Calculated properties

[DFT-r2SCAN] GaSbF6 (C2/m): volume = 15.4 Å³ per atom
[DFT-r2SCAN] Ti3Cu4Ge2 (P-62m): volume = 14.0 Å³ per atom